First-principles data

Calculations on Y2Cr2O7 in No. 88 with r2SCAN + spin-orbit coupling yield a magnetocrystalline anisotropy coefficient of 0.030 MJ/m³ and an anisotropy energy E_ani of 0.012 meV per magnetic atom.
With r2SCAN + spin-orbit coupling, we obtain for CrCoAlB2 in No. 38 a magnetocrystalline anisotropy coefficient of 0.34 MJ/m³ and an anisotropy energy E_ani of 0.050 meV per magnetic atom.
With r2SCAN + spin-orbit coupling, we obtain for NiPdCu2 in No. 123 a magnetocrystalline anisotropy coefficient of -0.97 MJ/m³ and an anisotropy energy E_ani of -0.29 meV per magnetic atom.
Calculations on VRh3Al2 in No. 123 with r2SCAN + spin-orbit coupling yield a magnetocrystalline anisotropy coefficient of 0.16 MJ/m³ and an anisotropy energy E_ani of 0.078 meV per magnetic atom.